DFT results

1. tetragonal Fe2 P2 U1 (#129): r²SCAN+SOC density of states within about 0.4 eV of the Fermi energy 0.896 states/eV per atom, maximum atom-resolved spin moment 0.948 Bohr magnetons, maximum magnitude of the site-projected orbital moment 0.687 Bohr magnetons
2. Mg2Au4AgAl (R-3m), (11-20) surface, 6.8 Å film: r²SCAN calculated bandgap energy 0.00 eV
3. rhombohedral Bi1 Cl6 Li2 Rb1 (#148), point defect $\mathrm{Sb_{Bi}}$, 1/4 substitution: PET-OMat-S (machine-learned potential) energy of substitution 0.55 eV
4. monoclinic Ge8 S3 Se3 Te2 (#8): rVV10 formation energy from the elements -0.25 eV per atom
5. ilmenite-type CuVO3 (R-3): HSE calculated largest energy gap near the Fermi level 1.431 eV, calculated gap between the highest occupied and lowest unoccupied levels 1.431 eV
6. (010)-oriented monoclinic B1 Mg2 surface (#12), 9.4 Å thin film: rMS-RPBEl calculated bandgap energy 0.00 eV
7. orthorhombic Co5 Cu1 Pt6 (#65): GGA-PBEsol magnetic moment 0.96 μB per atom
8. orthorhombic Al6 Ga1 Hf4 Zn5 (#69), dopant pair: middle: r²SCAN (remark: doubtful: the average over energy may be far from the value at the Fermi level itself, and can even change the other way) density of states within about 0.4 eV of the Fermi energy 0.257 states/eV per atom
9. tetragonal Ca1 Fe4 Si4 Zr1 (#123), point defect $\mathrm{V_{Zr}}$[0], 40-atom supercell: PBEsol+DMFT largest paramagnetic-state d-shell local moment at long times 0.524 Bohr magnetons, largest instantaneous d-shell magnetic moment 1.751 Bohr magnetons
10. rhombohedral Ag1 La1 Mg1 Pd1 (#160): r²SCAN-L density of states within about 0.2 eV of the Fermi energy 0.570 states/eV per atom, average band velocity magnitude at E$_{F}$ 5.034 10⁵ m/s
11. tetragonal Ca2 Cu4 Ge3 Pt1 (#115), point defect $\mathrm{Pt_{Ge}}$[0] (4-fold site), 30-atom supercell: r²SCAN+SOC density of states within about 0.4 eV of the Fermi energy 0.398 states/eV per atom
12. SnHgS2 (P-3m1): PET-OMAD-S (machine-learned potential) lowest zone-center optical phonon frequency (negative if imaginary) 15.92 1/cm
13. cubic Al1 Ir1 Sc2 (#225), point defect $\mathrm{V_{Ir}}$[0], 32-atom supercell: r²SCAN density of states within about 0.4 eV of the Fermi energy 0.433 states/eV per atom
14. Mg8SiSn3 (Pm-3m), (111) surface, 7.7 Å film: HISS calculated direct band gap 1.029 eV
15. tetragonal ordered Sr$_{4}$As$_{0.5}$P$_{2.5}$ (#82), point defect $\mathrm{H_{i}}$[0], 28-atom supercell: r²SCAN+SOC density of states within about 0.4 eV of the Fermi energy 0.733 states/eV per atom
16. (100)-oriented tetragonal Co3 Ga1 surface (#139), 3.6 Å thin film: GGA-PBEsol density of states within about 0.2 eV of the Fermi energy 1.097 states/eV per atom, spin polarization near the Fermi level -52.64 %, maximum atom-resolved spin moment 1.680 Bohr magnetons